Calculated properties

Q: What does r2SCAN+rVV10 give for the reaction SiHCl3(g) → SiHCl2* + Cl* (dissociative adsorption) at the two atoms of one dimer (bare Si and bare Si) on Cl/Si(001)-(2×1), Cl-covered everywhere but the reaction site (lateral cell area of 2.36 nm²)?
A: The zero-point correction to the activation barrier (from the adsorbed state) is -0.01 eV, the zero-point correction to the transition-state energy (relative to the separated reactants) is 0.01 eV, the zero-point correction to the adsorption energy before reaction is 0.02 eV and the zero-point correction to the reaction energy (from the separated reactants to the product) is 0.04 eV.

Task: estimate the r2SCAN+rVV10 result for the reaction O-GaEt2* + H2O + H2O → O-GaEt(OH)* + C2H6 + H2O (co-reactant's ligand exchange; following O-H* + GaEt3 → O-GaEt2* + C2H6; the grafted Ga is bonded to one O and one OH of the surface) on alpha-cristobalite SiO2 (101) surface, single silanol coverage 4.9 /nm² (lateral cell area of 1.63 nm²).
Answer: zero-point correction to the activation barrier (from the adsorbed state) -0.14 eV, zero-point correction to the transition-state energy (relative to the separated reactants) 0.09 eV, zero-point correction to the co-adsorption energy of both molecules before reaction 0.23 eV and zero-point correction to the reaction energy (from the separated reactants to the separated products) 0.06 eV